| formula | symmetry | case | method | remark | N↑ − N↓ in the atom's Voronoi cell [electrons] |
|---|---|---|---|---|---|
| diamond cubic Si | Fd-3m | interstitial W, charge +1, spin 1/2, about C3v symmetry, nucleus: Si with 4 Si at 2.34 to 2.38 Å and 1 W at 2.50 Å, 2.5 Å from the atom with the most spin | r²SCAN on HSE06 geometries | sensitive to the k-mesh | 0.004 |